crystal; case; theory; remark; result
isolated neutral N–As diatomic system; lowest state found, impact parameter b = 0, vs. Ecm; scalar-relativistic PBE0; not checked against measurements; "minimum internuclear distance at a collision energy of 1 eV 1.277 Å; minimum internuclear distance at a collision energy of 3 eV 1.240 Å; minimum internuclear distance at a collision energy of 10 eV 1.149 Å; minimum internuclear distance at a collision energy of 30 eV 1.010 Å; minimum internuclear distance at a collision energy of 100 eV 0.799 Å; minimum internuclear distance at a collision energy of 300 eV 0.580 Å"
isolated neutral Ar–Ca diatomic system; lowest state found, impact parameter b = 0, vs. Ecm; scalar-relativistic PBE0; not checked against measurements; "minimum internuclear distance at a collision energy of 1 eV 2.366 Å; minimum internuclear distance at a collision energy of 3 eV 2.012 Å; minimum internuclear distance at a collision energy of 10 eV 1.665 Å; minimum internuclear distance at a collision energy of 30 eV 1.340 Å; minimum internuclear distance at a collision energy of 100 eV 0.981 Å; minimum internuclear distance at a collision energy of 300 eV 0.724 Å"
isolated neutral F–Ba diatomic system; lowest state found, impact parameter b = 0, vs. Ecm; scalar-relativistic PBE0; not checked against measurements; "minimum internuclear distance at a collision energy of 1000 eV 0.4927 Å; minimum internuclear distance at a collision energy of 3000 eV 0.3263 Å"
an isolated pair of neutral Se and Pt atoms; lowest electronic state found, head-on collision, by centre-of-mass energy; scalar-relativistic ωB97M-V; "not checked against measurements; lacks spin-orbit coupling, which matters here"; "minimum internuclear distance at a collision energy of 1 eV 1.751 Å; minimum internuclear distance at a collision energy of 3 eV 1.694 Å; minimum internuclear distance at a collision energy of 10 eV 1.569 Å; minimum internuclear distance at a collision energy of 30 eV 1.392 Å; minimum internuclear distance at a collision energy of 100 eV 1.155 Å"
isolated neutral S–Sc diatomic system; lowest state found, impact parameter b = 0, vs. Ecm; scalar-relativistic LDA; not checked against measurements; "minimum internuclear distance at a collision energy of 1 eV 1.562 Å; minimum internuclear distance at a collision energy of 3 eV 1.514 Å; minimum internuclear distance at a collision energy of 10 eV 1.391 Å; minimum internuclear distance at a collision energy of 30 eV 1.186 Å; minimum internuclear distance at a collision energy of 100 eV 0.931 Å; minimum internuclear distance at a collision energy of 300 eV 0.697 Å"
isolated neutral Ca–Nb diatomic system; lowest state found, impact parameter b = 0, vs. Ecm; scalar-relativistic PBE0; not checked against measurements; "minimum internuclear distance at a collision energy of 1000 eV 0.567 Å; minimum internuclear distance at a collision energy of 3000 eV 0.3883 Å"
isolated neutral Be–Fe diatomic system; lowest state found, impact parameter b = 0, vs. Ecm; scalar-relativistic r2SCAN; not checked against measurements; "minimum internuclear distance at a collision energy of 1000 eV 0.2884 Å; minimum internuclear distance at a collision energy of 3000 eV 0.1729 Å"
isolated neutral V–Zn diatomic system; lowest state found, impact parameter b = 0, vs. Ecm; scalar-relativistic MP2; not checked against measurements; "minimum internuclear distance at a collision energy of 1000 eV 0.523 Å; minimum internuclear distance at a collision energy of 3000 eV 0.3648 Å"